α-cristobalite SiO2(101) with 4.9 Cl per nm², etch step (*O)SiCl3 + HF(g) → *OH + SiCl3F(g) (HF breaking the last Si-O back bond; once the site has reacted with 2 HCl), 1.63 nm² cell | r²SCAN+rVV10 | length of the new O-H bond in the product: 0.97 Å
WCl₆ on Si-terminated tetragonal WSi₂(112) in the presence of preadsorbed iodine (4.8 × 10¹⁴ atoms/cm²), cell cross-section 1.24 nm^2 | RPBE//rev-vdW-DF2 (remark: the same calculation in rev-vdW-DF2 missed its lab check on clean surfaces; the layer rearranges into a higher form than its reference, and a lower one may exist) | adsorption energy (negative if bound): 0.86 eV
amorphous indium gallium zinc oxide with an atomic ratio of In:Ga:Zn = 5:1:6, O atom (bonded to 1 In, 1 Ga and 2 Zn at 1.82 to 2.29 Å), defect-free, melt-quenched sample 5 | r²SCAN with semicore states (remark: such values missed their lab check; a learned potential made the glass) | quadrupole coupling C_Q of ¹⁷O: -2.91 MHz
A-type La₂O₃, (Y_La–Y_La) defect complex, charge +1, spin 1/2, about Cs symmetry, nucleus: O with 1 O at 2.36 Å, 2 Y at 2.56 Å and 4 La at 2.64 to 3.08 Å, with the most spin | HSE06 hybrid DFT | principal ¹⁷O hyperfine value (smallest in size): 36.0 MHz | principal ¹⁷O hyperfine value (middle in size): 37.4 MHz | principal ¹⁷O hyperfine value (largest in size): -241 MHz | core-polarization part of the isotropic ¹⁷O hyperfine coupling: 81.0 MHz
amorphous Ga-Zn oxide (Ga:Zn = 1:2), Zn atom (bonded to 5 O; to 4 O without the defect; 3.97 Å from the defect) at an O vacancy (charge 0; the missing O was bonded to 1 Ga and 3 Zn; nearest metals Ga at 1.4 Å, Zn at 1.6 Å, Zn at 2.2 Å, Zn at 2.3 Å and Zn at 3.2 Å) | LAK on r²SCAN geometries (remark: such values missed their lab check; a learned potential made the glass) | quadrupole coupling C_Q of ⁶⁷Zn: 14.5 MHz
the reaction Si3H8* → SiH3SiH2* + SiH3* on Ni/Si-terminated NiSi(111) precovered with 6.9 Cl per nm², 1.16 nm² cell | RPBE//rev-vdW-DF2 | reverse activation barrier from the separately adsorbed products: 2.71 eV | energy of the transition state relative to the gas-phase reactant: 3.23 eV
interstitial C at the metastable form of the Σ5 (310)[001] symmetric tilt grain boundary in θ-CuAl2, one impurity atom per 0.91 nm² | RPBE (remark: not checked against measurements; a lower structure may exist; on the faces it's nearly two separate defects; the fracture surfaces are metastable) | Rice-Wang change in the work of separation per solute atom (negative if embrittling) (solute at its most stable site on either fracture surface): -0.18 eV
In₂O₃ in the amorphous phase, H atom (of a hydroxyl; nearest O at 0.980 and 1.86 Å; its O has In at 2.22 Å (which has 5 O), In at 2.30 Å (6 O), In at 2.38 Å (6 O)) at interstitial H (charge +1; as a hydroxyl; nearest metals In at 2.4 Å, In at 2.6 Å, In at 2.7 Å, In at 2.9 Å and In at 3.0 Å) | HSE06 on r²SCAN geometries (remark: such values missed their lab check, which had only other elements; a learned potential made the glass) | quadrupole coupling C_Q of ²H: 0.253 MHz | field-gradient asymmetry η: 0.01